Computed values

| Crystal | Symmetry | Theory | Volume [Å^3/atom] |
|---|---|---|---|
| rhombohedral HgBe4STe4 | R3m | r2SCAN | 23.2 |
| trigonal HfTiSn2C4 | P3m1 | PET-MAD-S 1.6+D3(BJ) (machine-learned potential) | 15.1 |